The reaction Hf-N-H* + Si2Cl6 → Hf-N-Si(SiCl3)Cl2* + HCl (next cycle's ligand exchange; following N-H* + HfCl4 → N-HfCl3* + HCl and then N-HfCl3* + NH3 → N-HfCl2(NH2)* + HCl and then N-HfCl2(NH2)* + NH3 → N-HfCl(NH2)2* + HCl and then N-HfCl(NH2)2* + NH3 → N-Hf(NH2)3* + HCl; the grafted Hf is bonded to one N and two NH2 of the surface; SiCl3 = trichlorosilyl) on β-Si3N4(0001) with 6.0 NH2 and 6.0 NH per nm² (1.50 nm² cell) was studied in ωB97M-V//r2SCAN+rVV10 (remark: r2SCAN+rVV10 missed its lab check on barriers; a higher saddle may lie on the way; a lower path may exist; the path ends above the lowest product, and the step's own rise may be far lower), where its overall barrier (largest rise from any state to a later one, desorption included) equals 1.20 eV. Within HSE06 on r2SCAN geometries, a Ga atom (neighbours O at 1.82, 1.83 and 1.90 Å; H at 1.57 Å; nearest metal In at 3.19 Å; 1.57 Å from the defect) at an O vacancy holding one H (charge -1; as H on metal; the missing O was bonded to 1 In and 2 Ga; nearest metals Ga at 1.8 Å, In at 2.4 Å, Ga at 2.8 Å, In at 3.4 Å and Ga at 3.5 Å) in amorphous In-Ga-Zn oxide (In:Ga:Zn = 3:2:1) (remark: such values missed their lab check; a learned potential made the glass; it may ionize in a larger cell; metals trap two of the electrons, and in HSE06 such forms are almost never as stable as charge +1) is found to have a quadrupole coupling C_Q of ⁷¹Ga of 17.5 MHz and a field-gradient asymmetry η of 0.60. Within ωB97M-V/SMD//B3LYP-D4, the aqueous-phase H3PO4 attack that cleaves the Sn–O bond of the Sn-silicate model cluster SnF3-OSi(OH)3 (3 additional explicit waters, etchant concentration 1 mol/L, via initial coordination of the entering group to the metal) (remark: this method missed its lab check; the metal has fewer neighbors than in many solids, so may react far more easily than its film; the metal may hold too few waters; ωB97M-V's barriers on metals are below measured ones; forms with a further bridge, which can be much lower, were left out) is found to have a Gibbs energy barrier at 25 °C (largest rise from the reactants or any minimum reached first) of 58.2 kJ/mol and a log10 of the Eyring rate per bond in s⁻¹ (25 °C, 1 mol/L of etchant) of 2.6. Within DFT (PBEsol), an individual Ge atom on the (100) surface of Ta (remark: the same calculation in r2SCAN+rVV10 missed its lab check on barriers) is found to have a hopping diffusion barrier in the easiest direction of 2.074 eV and a barrier for exchange with a surface atom of 2.373 eV. the reaction (CH3)3CNH2* → CH3C(CH2)(CH3)NH2* + H* on Mo(110) precovered with 2.7 CH2CHCH2 per nm² (1.12 nm² cell) was studied in harmonic transition-state theory on r2SCAN+rVV10//rev-vdW-DF2 (remark: the same calculation in rev-vdW-DF2 missed its lab check on clean surfaces' barriers; any barrier to entering the layer is left out; may be too fast, as any rise to the separated fragments isn't counted), where its log10 of the reaction probability per collision from the gas (300 °C, if the layer doesn't block it) equals -1.0. the dissociation of adsorbed Co(CO)(NO) into adsorbed Co(NO) and CO on the Al/Co-terminated CoAl(110) surface bearing 11.0 O atoms per nm² (slab cell with a surface area of 0.91 nm²) was studied in r2SCAN+rVV10//rev-vdW-DF2 (remark: the same calculation in rev-vdW-DF2 missed its lab check on clean surfaces' barriers; the energy of spin polarization is rev-vdW-DF2's; the surface itself rearranges; the layer rearranges into a higher form than its reference, and a lower one may exist; the program warned about an electronic state; the slab's lower magnetic state isn't used), where its reverse activation barrier from the separately adsorbed products equals 1.16 eV. The ligand transfer F* + AlH(CH3)2 → H* + AlF(CH3)2, which hands H to a top Si atom (originally bonded to 3 O and 1 F) on α-cristobalite SiO2(101) with 4.9 F atoms per nm² (1.63 nm² slab cell) was studied in ωB97M-V//r2SCAN+rVV10 (remark: not checked against measurements), where its adsorption energy before reaction (negative if bound) equals -0.53 eV, its reaction energy (from the separated reactants to the separated products) equals -0.51 eV, its reaction energy (from the separated reactants to the adsorbed products, before desorption) equals -1.11 eV and its desorption energy of the gaseous product equals 0.60 eV. the reaction Mo((CH3)3CN)2(N(CH3)2)2* + H* → Mo((CH3)3CN)2(N(CH3)2)* + HN(CH3)2* on Si-terminated Mo3Si(110) was studied in optB88-vdW//rev-vdW-DF2 (remark: the same calculation in rev-vdW-DF2 missed its lab check; a lower path, on which other bonds change too, may exist), where its activation barrier from the separately adsorbed reactants equals 1.30 eV. Within DD-RSH-CAM, a lead dopant on an aluminum site (Pb(Al)) in Al7BN8 in Cm (ordered alloy, Wyckoff position 4b, coordinated by 4 N at an average distance of 1.90 Å) (remark: this method missed its lab check on levels) is found to have a zero phonon line (hole capture at charge 0) of 3.79 eV, a relaxation energy (hole capture at charge 0) of 0.96 eV, a mean phonon energy (hole capture at charge 0) of 74 meV, a lower bound on the Huang Rhys factor (hole capture at charge 0) of 13.0, a classical barrier to nonradiative capture (hole capture at charge 0) of 2.09 eV and an emission peak if radiative (hole capture at charge 0) of 2.83 eV. Within r2SCAN ΔSCF on r2SCAN+rVV10 geometries, a C atom (bonded to H and 2 C; one of 3 alike) of intact adsorbed pyridine on O(2×2)/Ru(0001) surface with hcp-site O at 1/4 ML coverage (areal coverage of 0.99 per square nanometer) (remark: not checked against measurements) is found to have a core-level C 1s binding-energy shift (relative to C bonded to H and 2 C in gaseous pyridine, a mean over 3 such atoms, after adding the adsorbate-free surface's work function) of -0.86 eV, an initial-state part of the C 1s shift (relative to C bonded to H and 2 C in gaseous pyridine, a mean over 3 such atoms, after adding the adsorbate-free surface's work function) of 1.38 eV and a final-state (screening) part of the C 1s shift (relative to C bonded to H and 2 C in gaseous pyridine, a mean over 3 such atoms, after adding the adsorbate-free surface's work function) of -2.24 eV. Within rev-vdW-DF2//r2SCAN+rVV10, HNMe2 adsorbed on Ge(111), with one Cl on each top Ge atom (coverage 0.80 per nm², intact) (remark: not checked against measurements; the gap nearly closes, so it's sensitive to the cell and method) is found to have an adsorption energy (negative if bound) of -0.23 eV. Brittle cleavage parallel to the (110) crystallographic plane of gallium nitride in F-43m (separated between two adjacent mixed Ga–N layers, originally 1.59 Å apart) was studied in r2SCAN meta-GGA (remark: on a k-mesh that may miss the band edges), where its theoretical band gap (at a rigid opening of 1.05 Å) equals 1.54 eV, its theoretical band gap (at a rigid opening of 1.4 Å) equals 1.35 eV, its theoretical band gap (at a rigid opening of 1.9 Å) equals 1.18 eV, its theoretical band gap (at a rigid opening of 2.6 Å) equals 1.12 eV and its theoretical band gap (at a rigid opening of 3.6 Å) equals 1.17 eV. Ga migration by the vacancy mechanism in Ni in Fm-3m (path: the lowest for long-range travel, on Ni's site, paired with a vacancy of Ni) was studied in RPBE (remark: this method missed its lab check), where its migration volume (positive if pressure raises the barrier) equals 1.9 Å³, its slope of the migration barrier with tensile biaxial strain in the (111) plane equals -30 meV/%, its slope of the migration barrier with tensile strain under uniaxial stress along [100] (minimum over orientations) equals -77 meV/% and its slope of the migration barrier with tensile strain under uniaxial stress along [100] (maximum over orientations) equals 35 meV/%. Within r2SCAN on HSE06 geometries, a pair made of a magnesium dopant on a silicon site and a scandium dopant on a silicon site (Mg(Si)–Sc(Si)) in 4H-silicon carbide in P63mc (4H polytype, charge 0, spin 3/2, on the hexagonal site of Si and the quasi-cubic site of Si, about Cs symmetry, nucleus: Si with 4 C at 1.85 to 1.89 Å, 3.49 Å from the atom with the most spin, mean of 2 alike) (remark: the ground state is unsure; the isotropic part lacks core polarization) is found to have an isotropic ²⁹Si hyperfine coupling a of 7.68 MHz and an axial ²⁹Si hyperfine coupling b (A∥ = a + 2b) of -0.49 MHz. Within HSE06 hybrid DFT, a pair made of a silicon dopant on a germanium site and the germanium vacancy (Si(Ge)–V(Ge)) in rutile germanium dioxide (charge -2, spin 1, about C1 symmetry, nucleus: Ge with 6 O at 1.85 to 1.91 Å, 1.91 Å from the atom with the most spin) (remark: the isotropic part lacks core polarization) is found to have a principal ⁷³Ge hyperfine value (smallest in size) of 5.57 MHz, a principal ⁷³Ge hyperfine value (middle in size) of 5.82 MHz and a principal ⁷³Ge hyperfine value (largest in size) of 6.03 MHz. indium cluster (n = 5) on a bare RuO2(110) substrate (lowest-energy structure found, unreacted with the surface) was studied in DFT (PBEsol) (remark: the same calculation in r2SCAN+rVV10 missed its lab check; the slab's magnetism may be an artefact), where its binding energy per atom against isolated adatoms (positive if bound) equals -0.03 eV, its energy to detach one atom as an isolated adatom equals -0.07 eV, its binding energy per atom against free atoms (positive if bound) equals 3.06 eV and its energy to split into adsorbed clusters of 3 and 2 atoms equals -0.11 eV. An O atom (bonded to 1 In, 1 Ga and 2 Zn; 2.99 Å from the defect) at an O vacancy holding one H (charge -1; as H on metal; the missing O was bonded to 2 In and 2 Zn; nearest metals Zn at 1.9 Å, In at 2.1 Å, Zn at 2.7 Å, In at 3.0 Å and Ga at 3.2 Å) in amorphous mixed oxide of indium, gallium and zinc in the atomic proportions 1:1:2 was studied in r2SCAN meta-GGA (remark: not checked against measurements; a learned potential made the glass; metals trap two of the electrons, and in HSE06 such forms are almost never as stable as charge +1; without the cell's charged background, about 0.2 eV higher per unit of positive charge; with the core hole its sign may differ), where its initial-state O 1s binding-energy shift (relative to its element's mean in the defect-free film) equals 0.21 eV and its initial-state O 1s binding-energy shift (relative to the same atom without the defect) equals 0.03 eV. the gas-phase dissociation TeCl(NHtBu)⁻ → Te(NHtBu)⁻ + Cl was studied in ωB97M-V//ωB97X-D3(BJ) (remark: not checked against measurements), where its dissociation energy at 0 K equals 2.66 eV. B on Si's site near the interface of SiO2 on Si0.75Ge0.25(001) strained to Si (1.1 Å into the amorphous SiO2 from interface 1, at a site bonded to 4 O, Fermi level at the VBM of Si0.75Ge0.25, against α-rhombohedral B and Si) was studied in HSE06 hybrid DFT (remark: one site in one model; not checked against measurements), where its formation energy (charge -1) equals 2.50 eV. Within optB88-vdW//rev-vdW-DF2, scission of Al(C2H5)(CH3O)* into Al(C2H5)* and CH3O* on Al-terminated ZrAl3 (110) in the D0₂₃ (ZrAl3-type) structure (remark: the same calculation in rev-vdW-DF2 missed its lab check) is found to have an activation barrier from the adsorbed reactant of 0.63 eV. Within ωB97M-V/SMD//B3LYP-D4 with no outer waters, the Hf(C9H6NO)(OH)5²⁻ ion in water solution (pentagonal bipyramidal, singlet, ligand bound by 1 phenolic O and 1 ring N; ligand, in any protonation state: 8-hydroxyquinolinate) is found to have an intrinsic atomic orbital charge on Hf of 1.60 e, an intrinsic atomic orbital charge on the 8-hydroxyquinolinate ligand of -0.55 e, a mean intrinsic atomic orbital charge per hydroxide ligand of -0.61 e and an intrinsic atomic orbital charge on the most positive H of 0.372 e. Within r2SCAN meta-GGA, H-substituted rutile GeO2 (P42/mnm) ([H] = 1.5×10²¹ cm⁻³, 2.08% of O sites) (periodic dopants in the neutral charge state, lattice vectors of the r2SCAN-relaxed undoped host) (remark: the same calculation in HSE06 missed its lab check) is found to have a change from spin-orbit coupling in the optical effective mass (undoped host with as many electrons in rigid bands) of 0.0 %. A scandium dopant on a silicon site (Sc(Si)) in disilicon dinitride oxide in Cmc21 (M_tot = 1 μ_B at q = 0, M_tot = 0 μ_B at q = -1) was studied in r2SCAN meta-GGA (remark: from an extrapolated curve; such barriers missed their lab check, and real ones can be far lower), where its classical capture barrier from the configuration-coordinate curves (hole capture at charge -1) equals 0.01 eV and its Marcus capture barrier (hole capture at charge -1) equals 0.02 eV. Interstitial B in Mo2C in Pbcn (under 1 bar each of B2H6 and H2, if no compound forms) was studied in RPBE on rescaled r2SCAN geometries (remark: not checked against measurements; beyond the dilute limit, so only a formal value), where its log10 of the solubility in B atoms per host atom (400 °C) equals -0.2 and its log10 of the solubility in B atoms per host atom (800 °C) equals 1.7.